Computed values

LAK on r²SCAN geometries gives an O atom (bonded to 1 In, 1 Ga and 1 Zn; 2.89 Å from the defect) at an O vacancy (charge 0; the missing O was bonded to 2 In and 1 Ga; nearest metals In at 1.5 Å, Ga at 1.7 Å, Zn at 2.5 Å, In at 2.7 Å and Ga at 3.0 Å) in amorphous InGaZnO4 of low density (4.75 g/cm³) (remark: such values missed their lab check; a learned potential made the glass; includes a lasting rearrangement of the glass) a ¹⁷O quadrupole coupling constant (C_Q) of -2.92 MHz.
r2SCAN predicts that an O atom (bonded to 2 Ga; 3.99 Å from the defect) at an O vacancy with one H 3.9 Å away (charge -1; as H on metal; the missing O was bonded to 2 Ga and 2 Zn; the metals nearest to the vacant site are Ga at 1.4 Å, Ga at 1.7 Å, Ga at 2.1 Å, Ga at 3.0 Å and Ga at 3.6 Å) in a-GaZnO (Ga:Zn = 5:1) (remark: such values missed their lab check; a learned potential made the glass; metals trap two of the electrons) has a ¹⁷O quadrupole coupling constant (C_Q) of 5.85 MHz and a quadrupolar asymmetry of 0.60.
LAK on r²SCAN geometries predicts that an O atom (bonded to 3 In; to 4 In without the defect; 2.57 Å from the defect) at two interstitial H from a split H2 (charge 0; as one H on metal and a hydroxyl; the metals nearest to either H are In at 1.9 Å, In at 2.1 Å, In at 2.6 Å, In at 2.6 Å and In at 3.1 Å) in amorphous-phase In2O3 (remark: such values missed their lab check; a learned potential made the glass; includes a lasting rearrangement of the glass) has a ¹⁷O quadrupole coupling constant (C_Q) of 3.13 MHz.
LAK on r²SCAN geometries gives an O atom (bonded to 2 In and 1 Ga; 2.75 Å from the defect) at interstitial H (charge -1; as a hydroxyl; nearest metals In at 2.6 Å, In at 2.6 Å, Ga at 2.8 Å, Ga at 2.9 Å and In at 2.9 Å) in a-InGaO (In:Ga = 2:1) (remark: such values missed their lab check; a learned potential made the glass; it may ionize in a larger cell; metals trap two of the electrons, and in HSE06 such forms are almost never as stable as charge +1; includes a lasting rearrangement of the glass) a ¹⁷O quadrupole coupling constant (C_Q) of 4.56 MHz.
HSE06 on r²SCAN geometries gives an O atom (bonded to 3 Ga; 3.39 Å from the defect) at interstitial H (charge +1; as a hydroxyl; nearest metals Ga at 2.4 Å, Ga at 2.5 Å, Ga at 2.6 Å, Ga at 2.8 Å and Ga at 3.1 Å) in a-InGaO (In:Ga = 1:5) (remark: such values missed their lab check; a learned potential made the glass; includes a lasting rearrangement of the glass) a ¹⁷O quadrupole coupling constant (C_Q) of 5.02 MHz.
LAK on r²SCAN geometries predicts that an O atom (bonded to 3 In; to 3 In and 1 Zn without the defect; 3.95 Å from the defect) at interstitial H (charge -1; as a hydroxyl; nearest metals Zn at 2.5 Å, Zn at 2.6 Å, Zn at 2.7 Å, Zn at 2.7 Å and Zn at 2.8 Å) in amorphous In-Zn oxide (In:Zn = 1:3) (remark: such values missed their lab check; a learned potential made the glass; it may ionize in a larger cell; metals trap two of the electrons, and in HSE06 such forms are almost never as stable as charge +1; includes a lasting rearrangement of the glass) has a ¹⁷O quadrupole coupling constant (C_Q) of 4.25 MHz.
LAK on r²SCAN geometries predicts that an O atom (bonded to 3 In and 1 Zn; 2.79 Å from the defect) at an O vacancy (charge 0; the missing O was bonded to 4 In; nearest metals In at 2.0 Å, In at 2.1 Å, In at 2.2 Å, In at 2.6 Å and Ga at 3.5 Å) in amorphous phase of In-Ga-Zn-O with 3:1:2 cation stoichiometry (remark: such values missed their lab check; a learned potential made the glass; includes a lasting rearrangement of the glass) has a ¹⁷O quadrupole coupling constant (C_Q) of 2.98 MHz.
HSE06 on r²SCAN geometries predicts that an O atom (bonded to 1 In, 1 Ga and 1 Zn; 2.84 Å from the defect) at an O vacancy holding one H (charge +1; as H on metal; the missing O was bonded to 3 Ga and 1 Zn; nearest metals Ga at 1.8 Å, Ga at 2.0 Å, Ga at 2.4 Å, Zn at 2.6 Å and Ga at 3.6 Å) in amorphous phase of In-Ga-Zn-O with 1:4:1 cation stoichiometry (remark: such values missed their lab check; a learned potential made the glass) has a ¹⁷O quadrupole coupling constant (C_Q) of 5.41 MHz.
HSE06 on r²SCAN geometries predicts that an O atom (bonded to 4 Zn at 1.94 to 2.01 Å) in a-GaZnO (Ga:Zn = 1:1) (defect-free quenched configuration #4) (remark: such values missed their lab check; a learned potential made the glass) has a ¹⁷O quadrupole coupling constant (C_Q) of 2.74 MHz.
LAK on r²SCAN geometries predicts that an O atom (bonded to 4 Zn; 2.94 Å from the defect) at an O vacancy (charge 0; the missing O was bonded to 2 Ga and 2 Zn; nearest metals Ga at 1.5 Å, Ga at 1.6 Å, Zn at 2.5 Å, Zn at 2.8 Å and Zn at 3.3 Å) in amorphous phase of In-Ga-Zn-O with 1:1:4 cation stoichiometry (remark: such values missed their lab check; a learned potential made the glass; includes a lasting rearrangement of the glass; the sign means little, as η is near 1) has a ¹⁷O quadrupole coupling constant (C_Q) of -2.09 MHz.
HSE06 on r²SCAN geometries predicts that an O atom (bonded to 2 Ga and 1 Zn at 1.84 to 2.33 Å) in amorphous phase of In-Ga-Zn-O with 1:2:1 cation stoichiometry (defect-free quenched configuration #7) (remark: such values missed their lab check; a learned potential made the glass) has a ¹⁷O quadrupole coupling constant (C_Q) of 5.23 MHz.
HSE06 on r²SCAN geometries gives an O atom (neighbours Ga at 1.89 Å (which has 5 O), Ga at 1.96 Å (5 O), In at 2.33 Å (5 O), In at 2.64 Å (6 O); 2.73 Å from the defect) at interstitial H (charge -1; as H on metal; nearest metals In at 1.9 Å, In at 2.2 Å, In at 2.7 Å, In at 2.8 Å and Ga at 2.9 Å) in amorphous In-Ga-Zn oxide (In:Ga:Zn = 3:2:1) (remark: such values missed their lab check; a learned potential made the glass; usually not the lowest form at this charge) a ¹⁷O quadrupole coupling constant (C_Q) of 3.78 MHz and a quadrupolar asymmetry of 0.44.
HSE06 on r²SCAN geometries gives an O atom (bonded to 2 In and 2 Ga; 3.38 Å from the defect) at an O vacancy with one H 3.6 Å away (charge -1; as H on metal; the missing O was bonded to 3 In; the metals nearest to the vacant site are Ga at 1.7 Å, In at 1.7 Å, In at 2.3 Å, In at 3.1 Å and In at 3.1 Å) in amorphous In-Ga-Zn oxide (In:Ga:Zn = 3:1:1) (remark: such values missed their lab check; a learned potential made the glass; it may ionize in a larger cell; metals trap two of the electrons, and in HSE06 such forms are almost never as stable as charge +1; the sign means little, as η is near 1) a ¹⁷O quadrupole coupling constant (C_Q) of -3.29 MHz.
r2SCAN gives an O atom (bonded to 3 Ga; 3.00 Å from the defect) at an O vacancy (charge 0; the missing O was bonded to 3 Ga; nearest metals Ga at 1.6 Å, Ga at 1.7 Å, Ga at 1.8 Å, Ga at 3.2 Å and Ga at 3.4 Å) in amorphous Ga2O3 (remark: such values missed their lab check; a learned potential made the glass) a ¹⁷O quadrupole coupling constant (C_Q) of 6.25 MHz and a quadrupolar asymmetry of 0.30.
r2SCAN gives an O atom (bonded to 1 In and 2 Ga at 1.91 to 2.10 Å) in a-InGaO (In:Ga = 1:2) (defect-free quenched configuration #7) (remark: such values missed their lab check; a learned potential made the glass) a ¹⁷O quadrupole coupling constant (C_Q) of 5.51 MHz and a quadrupolar asymmetry of 0.68.
HSE06 on r²SCAN geometries gives an O atom (of a hydroxyl; neighbours In at 2.16 Å (which has 6 O), In at 2.23 Å (5 O), In at 2.51 Å (6 O); H at 0.988 Å; 0.99 Å from the defect) at interstitial H (charge +1; as a hydroxyl; nearest metals Ga at 2.6 Å, In at 2.6 Å, In at 2.8 Å, In at 3.0 Å and In at 3.3 Å) in amorphous phase of In-Ga-Zn-O with 4:1:1 cation stoichiometry (remark: such values missed their lab check; a learned potential made the glass; the structure isn't a minimum in HSE06; includes a lasting rearrangement of the glass; the sign means little, as η is near 1) a ¹⁷O quadrupole coupling constant (C_Q) of -4.93 MHz and a quadrupolar asymmetry of 0.90.